Computed values

With r2SCAN, we obtain for Al3Be2Zn2Li3S10 (10-2) (space group P1, triclinic) a surface energy of 0.52 J/m².
With r2SCAN, we obtain for Hg2Ag3Sc (203) (space group P4/mmm, tetragonal) a surface energy of 0.97 J/m².